{"formula": "Cs₂NiTeO₆", "sg": "P3̄m1", "xc": "evGW@r2SCAN", "theoretical band gap [eV]": 4.96}
{"formula": "Pd₂Si₅GeP₄", "sg": "P1", "case": "uniaxial strain ε = -1.5% along [010]", "xc": "SCAN", "theoretical band gap [eV]": 0.21}
{"formula": "NbW₃S₄Se₄", "sg": "P6̄m2", "case": "under biaxial strain of -3% in the (0001) plane", "xc": "LDA", "theoretical band gap [eV]": 0.00}
{"formula": "Cu4ZnHgGe2S2Se6", "sg": "Cm", "case": "+1.5% biaxial strain in the (001) plane", "xc": "SCAN0", "theoretical band gap [eV]": 1.51}